Crystal; Case; Theory; Remark; Result
cyclic CCCCHCH adsorbed on Al-terminated RuAl(100); -; optB88-vdW//rev-vdW-DF2; the same calculation in rev-vdW-DF2 missed its lab check; formation energy with CH4(g) and H2(g) as reference states 6.93 eV
amorphous SiO2 with 4.1 OH groups/nm²; "Si atom (in C4H11O3Si; bonded to 3 O, and to O of the surface) of the adsorbed product of the step O-Si(OEt)3* + H2O → O-Si(OH)(OEt)2* + EtOH (earlier: Si(OEt)4 binds at O-H and loses OEt as EtOH), θ = 0.69 nm⁻²"; r²SCAN on r²SCAN+rVV10 geometries; "one small patch, and a learned potential made the glass; the surface is metastable, as it has a lower form; the product may have lower forms"; "ground-state Bader charge of Si 3.21 e; final-state partial charge on Si from Bader analysis, including the charge of the core hole 3.44 e; number of electrons gained by the adsorbate on core-hole formation from Bader analysis, which overestimates the charge transfer 0.22"